DFT results

r2SCAN with semicore states gives an O atom (bonded to 1 In and 2 Ga at 1.83 to 2.17 Å) in a-InGaZnO4 (cooling rate 270 K/ps) (quenched, defect-free, sample ID 7) (remark: such values missed their lab check; a learned potential made the glass) a ¹⁷O quadrupole coupling constant (C_Q) of 5.07 MHz.
rev-vdW-DF2 on r2SCAN+rVV10 geometries gives one Kr atom in densified vitreous SiO2 (diffusion bottleneck of a single cell, in an Si8O8 ring, centered 1.84 Å from the closest atom of the guest-free glass, closest contact d(Kr–O) = 2.57 Å) (remark: not checked against measurements; the glass is a bond-switching model) an Ea for permeation (highest transition state on the easiest route through the glass vs. the free gas) of 2.24 eV and a diffusion activation energy ED (maximum along the most favourable pathway through the glass, measured from the most stable site) of 2.34 eV.